Calculated properties

HSE06 run on baddeleyite-type HfO2, Cu_{i}-Mg_{Hf} complex, charge 0, spin 1/2, about C1 symmetry, nucleus: Cu with 4 O at 1.90 to 1.95 Å, 1 Mg at 2.46 Å and 1 Hf at 2.65 Å, part of the defect and with the most spin (remark: not checked against measurements) finished: copper-63 quadrupolar coupling constant = 40.0 MHz, quadrupole asymmetry parameter = 0.09